DFT (r2SCAN) run on Ru_W at the (112)[1-10] symmetric tilt grain boundary in C11b WSi2, substituted for W where the boundary is most open, one solute atom per 0.82 nm² of grain boundary (remark: not checked against measurements) finished: impurity segregation energy with respect to a substitutional lattice site in bulk WSi2 (negative if bound) = 0.12 eV
DFT (PBEsol) run on Sb substituting for Si at the coincidence interface of tetragonal WSi2(110) with N-terminated TiN(111), interfacial solute density of one atom per 0.71 nm², 4:9 surface cells in coincidence at 0.2°, TiN side strained by 1.2% and 0.4% (remark: not checked against measurements; an idealized interface, with no sites tried inside the TiN) finished: minimum segregation energy over all sites, relative to a substitutional site in bulk WSi2 (negative if bound) = -2.00 eV